Simulation summary

[HSE06-D3(BJ)//r2SCAN+rVV10 with a ωB97M-V cluster correction] Si0.5Ge0.5(100)-2×1 with one H saturating the dangling bond of each dimer atom, etch step (*Ge)(*Si)(*SiH)GeH + HF(g) → (*Ge)(*SiH)GeHF + *SiH (HF breaking the Ge-Si back bond), Ge with H at 1.54 Å, Si at 2.40 and 2.46 Å and Ge at 2.44 Å in the initial state, 2.40 Å bond ruptured, 1.22 nm² per cell (remark: not checked against measurements; one random arrangement of the alloy): adsorption energy before reaction (negative if bound) = -0.19 eV, reaction energy (from the separated reactants to the product) = 0.26 eV
[r2SCAN with HSE06 band edges] normal spinel MgAl2O4, K-on-Al substitution (K(Al)), growth conditions chosen to minimise the dopant's formation energy, chemical potentials of -2.28 eV (K) and -6.77 eV (Al) referenced to the elements (remark: not converged with the cell's size; not checked against measurements): formation energy with Fermi level at valence band top (charge -2) = 11.04 eV, formation energy with Fermi level in mid gap = 3.85 eV
[hybrid DFT (HSE06)] polar orthorhombic (Pca21) ZrO2 with Mg on 3.12% of the cation sites, compensating vacancies on 1.56% of the O sites and uncompensated vacancies on 1.56% of the O sites, stress-free, one quasi-random Zr31MgO62 cell, single domain, axis 1 the long one and 3 along the polarization as counted from fluorite (remark: not checked against measurements): piezoelectric constant d33 = -1.9 pm/V, piezoelectric constant d31 = -3.6 pm/V, piezoelectric constant d32 = -2.4 pm/V, piezoelectric constant d15 = -3.7 pm/V, piezoelectric constant d24 = 8.2 pm/V, piezoelectric constant d33,f of a clamped film (along c) = -3.56 pm/V
[binary-encounter-Bethe (BEB) theory on Hartree-Fock orbitals with an ωB97M-V threshold] gaseous Si(iPr)F3, name: trifluoro(isopropyl)silane (remark: this method missed its lab check): peak total electron-impact ionization cross section = 12.2 Å²
[HSE06 (relaxed in HSE06)] H_i in a-In-Y-O (In:Y = 5:1), mean across sites, EF at CBM, reservoir ½H2 (remark: a learned potential made the glass; not checked against measurements): formation energy (charge +1) = -0.70 eV, formation energy (charge -1, counting only the hydride at -1) = 1.07 eV
[HSE06-D3(BJ)//r2SCAN+rVV10] pristine bixbyite Sc2O3(111) surface, ligand transfer O* + SO2Cl2 → O-SO2Cl* + Cl*, which hands Cl to a top Sc atom (originally bonded to 5 O), 1.67 nm² slab cell (remark: not checked against measurements; the ligand ends on another atom): activation barrier (from the adsorbed state) = 0.56 eV, transition-state energy (relative to the separated reactants) = -0.48 eV, reverse barrier = 3.06 eV, overall barrier (largest rise from any state to a later one) = 0.56 eV
[DD-PBE0 on HSE06 geometries] monoclinic ZrO2 [P21/c], Ga–C defect pair (Ga(Zr)–C(O)), charge +2, spin 1/2, on the O site with 3 Zr at a mean 2.09 Å, about C1 symmetry, nucleus: O with 1 Ga at 1.93 Å and 3 Zr at 2.14 to 2.29 Å, 3.07 Å from the atom with the most spin: isotropic ¹⁷O hyperfine coupling a = -11.1 MHz, axial ¹⁷O hyperfine coupling b (A∥ = a + 2b) = -2.38 MHz, quadrupole coupling eQVzz/h of ¹⁷O = -2.65 MHz, net spin on the atom (in its Voronoi cell) = 0.015 electrons
[G0W0@ωB97X-D3(BJ)//ωB97X-D3(BJ)] gaseous W(CF3)Cl5, name: pentachloro(trifluoromethyl)tungsten (remark: not checked against measurements): binding energy of occupied level 19 (counted from the highest, with levels of like energy grouped) = 23.3 eV, binding energy of occupied level 20 (counted from the highest, with levels of like energy grouped) = 24.8 eV, binding energy of occupied level 21 (counted from the highest, with levels of like energy grouped) = 25.6 eV, binding energy of occupied level 22 (counted from the highest, with levels of like energy grouped) = 26.3 eV, binding energy of occupied level 23 (counted from the highest, with levels of like energy grouped) = 38.0 eV, binding energy of occupied level 24 (counted from the highest, with levels of like energy grouped) = 40.6 eV
[r2SCAN with a full core hole] amorphous 3:1:1 indium-gallium-zinc oxide, O atom (neighbours In at 2.10 Å (which has 5 O), In at 2.12 Å (5 O), In at 2.16 Å (6 O)), sample 8, generated by quenching, no defect introduced, smeared by 1 eV, energy axis anchored to the peak position measured for ZnO (remark: such values missed their lab check; a learned potential made the glass): onset of the O K-edge absorption (where the cross-section reaches 0.25 Mb) = 530.76 eV, centroid of the O K-edge absorption (over 528 to 548 eV) = 538.31 eV, peak energy of the O K-edge absorption (1st of 5 peaks) = 532.7 eV, peak energy of the O K-edge absorption (2nd of 5 peaks) = 536.4 eV, peak energy of the O K-edge absorption (3rd of 5 peaks) = 538.4 eV, peak energy of the O K-edge absorption (4th of 5 peaks) = 539.8 eV
[harmonic transition-state theory on RPBE//rev-vdW-DF2] the reaction Mo(N(CH3)2)4* → Mo(CH3NCH2)(N(CH3)2)3* + H* on Mo(110) precovered with 5.7 CH3 per nm², 1.75 nm² cell (remark: may be too fast, as any rise to the separated fragments isn't counted; the reactant is unbound in this method, so this means little): log10 of the forward rate constant in s⁻¹ (200 °C) = 9.2, log10 of the forward rate constant in s⁻¹ (300 °C) = 9.8, log10 of the forward rate constant in s⁻¹ (400 °C) = 10.2
[DFT (r2SCAN)] HfZrO4 [Pc], Ta–Mg defect pair (Ta(Hf)–Mg(Hf)), atomically ordered alloy, global-minimum geometry for each charge state q (remark: the supercell may bias an open shell's anisotropy; not checked against measurements): slope of the formation energy with tensile biaxial strain in the (001) plane (charge 0) = 78 meV/%, slope of the formation energy with tensile strain under uniaxial stress along [100] (charge 0) = 23 meV/%
[PBEsol on rescaled r2SCAN geometries] Nb4N3 [I4/mmm], interstitial F, another low site, F next to 6 Nb and 12 N, 2.07 Å from the nearest ideal Nb site (remark: not checked against measurements; the lowest interstitial has a host atom off its site, which may take a high barrier to reach): relative energy (above r2SCAN's most stable site, which has F next to 6 Nb and 6 N, host N displaced off the lattice sites; without zero-point energy) = 0.34 eV
[r2SCAN-D4/SMD//B3LYP-D4 with no outer waters] [Hg(H2O)6]²⁺(aq) + C6H5N3(aq) ⇌ [Hg(C6H5N3)(H2O)5]²⁺(aq) + H2O, ligand, in any protonation state: benzotriazole (remark: the same calculation in ωB97M-V/SMD missed its lab check; the method's mean absolute error on like measurements is 10.1 log units): log10 of the binding constant at 25 °C = 2.6
[PBEsol on HSE06 geometries] AlN, Pt-on-Al substitution (Pt(Al)), charge +2, spin 1/2, about Cs symmetry, nucleus: Pt with 4 N at 1.97 to 2.03 Å, part of the defect and with the most spin (remark: transition-metal guests' couplings missed their lab check; the orbital term is left out, and may be large): axial ¹⁹⁵Pt hyperfine coupling b (A∥ = a + 2b) = 258 MHz
[r2SCAN+rVV10//rev-vdW-DF2] *BCl3 → *BCl2 + *Cl over Rh(100) (remark: not checked against measurements): reaction energy (each species adsorbed separately) = -1.15 eV
[DD-PBE0 on HSE06 geometries] h-BN, vacancy–Mg defect pair (V(N)–Mg(B)), at the measured lattice, charge +1, spin 1/2, about Cs symmetry, nucleus: Mg with 3 N at 1.98 to 2.19 Å, part of the defect, 1.98 Å from the atom with the most spin: quadrupole coupling eQVzz/h of ²⁵Mg = -8.30 MHz, net spin on the atom (in its Voronoi cell) = 0.001 electrons
[r2SCAN on HSE06 geometries] GaN, Rh interstitial defect (Rh(i)), charge +1, spin 1, about C3v symmetry, nucleus: Ga with 4 N at 1.92 to 2.02 Å and 1 Rh at 2.60 Å, 2.6 Å from the atom with the most spin, mean of 3 alike (remark: the isotropic part lacks core polarization; in a test radical the isotropic part was over 25% off the all-electron value): isotropic ⁶⁹Ga hyperfine coupling a = -5.83 MHz, axial ⁶⁹Ga hyperfine coupling b (A∥ = a + 2b) = -0.43 MHz
[DFT (r2SCAN)] amorphous 1:4:1 indium-gallium-zinc oxide, O atom (neighbours Ga at 1.81 Å (which has 4 O), Ga at 1.92 Å (6 O), Ga at 1.94 Å (5 O)), quenched, defect-free, sample ID 4 (remark: not checked against measurements; a learned potential made the glass): initial-state O 1s binding-energy shift (relative to its element's mean in the defect-free film) = -0.02 eV
[DFT (PBEsol)] ZnS [F-43m], tensile loading in the [100] direction, uniaxial stress state (remark: not checked against measurements; in r2SCAN an instability sets in before the peak): engineering tensile strain at the peak stress = 47.5 %
[PBEsol ΔSCF on r2SCAN+rVV10 geometries] (101)-oriented α-cristobalite SiO2 with a single-silanol surface concentration of 4.9 × 10¹⁴ cm⁻², C atom (in C6H16HfN2O; bonded to 3 H and C; one of 2 alike) of the adsorbed product of the step O-Hf(NEtMe)3* + O → O-HfO(NEtMe)2* + NEtMe (earlier: Hf(NEtMe)4 binds at O-H and loses NEtMe as HNEtMe), adsorbate coverage of 0.61 per nm² (remark: not checked against measurements; the product may have lower forms): core-level C 1s binding-energy shift (relative to C bonded to 3 H and C in gaseous Hf(NEtMe)4) = 0.15 eV
[DFT (r2SCAN)] TaN [P-62m], He interstitial defect (He(i)), ground-state configuration, He adjacent to 4 Ta and 6 N: Bader charge of He = -0.10 e, Bader volume of He = 3.8 Å³
[G0W0@ωB97X-D3(BJ)//ωB97X-D3(BJ)] gaseous AlCl2(dmae), name: dichloro(2-dimethylaminoethoxo)aluminium: binding energy of occupied level 1 (counted from the highest, with levels of like energy grouped) = 10.3 eV
[DFT (r2SCAN)] one additional Cl atom incorporated in an amorphous Ti42C17N41 matrix, single cell, lowest-energy site, Ti neighbors at 2.36, 2.37 and 2.44 Å (remark: a most stable site has a host atom moved to another place, and a lower one may have been missed; a learned potential made the glass): Bader charge of Cl = -0.69 e, rough partial volume of Cl = 8.8 Å³, largest displacement of a host atom (one of N) = 3.06 Å
[LAK on r2SCAN geometries] amorphous 2:1:3 indium-gallium-zinc oxide, Zn atom (bonded to 4 O and 1 H; to 4 O without the defect; 2.22 Å from the defect) at an O vacancy with one H 3.7 Å away (charge +1; as H on metal; the missing O was bonded to 3 In and 2 Zn; the metals nearest to the vacant site are Zn at 2.2 Å, In at 2.2 Å, In at 2.3 Å, In at 2.5 Å and Zn at 2.5 Å) (remark: such values missed their lab check; a learned potential made the glass): quadrupole coupling C_Q of ⁶⁷Zn = 21.0 MHz
[DFT (r2SCAN)] O vacancy near the SiO2/strained-Si0.5Ge0.5(001) interface, strain set by Si, 0.9 Å into the Si0.5Ge0.5 from interface 1, total charge 0, reaction: Si-Si + H2O → Si-OH + H-Si (remark: one path at one site in one model; the bonds that change differ from those named; not checked against measurements): energy of the transition state relative to the neutral site alone and H2O in the gas = 0.22 eV, energy of the final state relative to the neutral site alone and H2O in the gas = -1.30 eV
[RPBE on r2SCAN geometries] Hf on W's site in amorphous WSi2, mean over sites (remark: not checked against measurements; a learned potential made the glass; other atoms move most in some hops; sites were chosen for an easy hop of the host's atom): barrier to hop into a neighbouring W vacancy = 0.74 eV
[rev-vdW-DF2] atomic O on the Mo/Si-terminated tetragonal MoSi2(110) surface, the most weakly bound atom of an adsorbed layer of 5.6 O atoms/nm² (3 per cell), with the others left on the surface, most stable site: vibrational frequency of O in the fixed host (lowest of three modes) = 401 cm⁻¹, vibrational frequency of O in the fixed host (middle of three modes) = 451 cm⁻¹, vibrational frequency of O in the fixed host (highest of three modes) = 560 cm⁻¹
[transition-state theory with Eckart tunneling on PW6B95-D3(BJ)//ωB97X-D3(BJ)] gas-phase protolysis Sc(acac)3 + HCl → Sc(acac)2Cl + Hacac, Hacac: acetylacetone (enol), acac: acetylacetonate (remark: the same calculation in ωB97M-V missed its lab check on rates): log10 of the rate constant in cm³ molecule⁻¹ s⁻¹ (100 °C, high-pressure limit) = -15.1, log10 of the rate constant in cm³ molecule⁻¹ s⁻¹ (200 °C, high-pressure limit) = -14.9, log10 of the rate constant in cm³ molecule⁻¹ s⁻¹ (300 °C, high-pressure limit) = -14.8, log10 of the rate constant in cm³ molecule⁻¹ s⁻¹ (400 °C, high-pressure limit) = -14.6
[DFT (r2SCAN)] antipolar orthorhombic (Pbca) ZrO2 with N on 3.12% of the anion sites and compensating vacancies on 1.56% of the O sites, clamped to the polar phase's (111) plane at 0% biaxial strain, in its own lowest orientation, Zr32O61N2 cell (remark: not checked against measurements): shortest edge of the pseudocubic cell = 5.055 Å, middle edge of the pseudocubic cell = 5.126 Å, longest edge of the pseudocubic cell = 5.270 Å
[DD-PBE0 on HSE06 geometries] monoclinic HfO2 [P21/c], O–Ti defect pair (O(i)–Ti(Hf)), charge -1, spin 1/2, about C1 symmetry, nucleus: Hf with 7 O at 2.05 to 2.25 Å, 3.16 Å from the atom with the most spin (remark: this charge is never the stable one): net spin on the atom (in its Voronoi cell) = -0.006 electrons
[DFT (r2SCAN)] Ti2AlN [P63/mmc], Be diffusion by exchange with a vacancy, substituting for Al, as a complex with a vacant Al site (remark: this method missed its lab check): activation energy of diffusion at a fixed vacancy concentration = 0.82 eV
[RPBE] Co in place of Ni at the Σ = 9 (221) symmetric tilt grain boundary (tilt axis [1-10]) in CsCl-type NiAl, solute coverage of one atom per 0.74 nm² (remark: not checked against measurements; the cut leaves faces that lie above the crystal's plain ones): Rice-Wang change in the work of separation per solute atom (negative if embrittling) (solute at its most stable site on either fracture surface) = -0.07 eV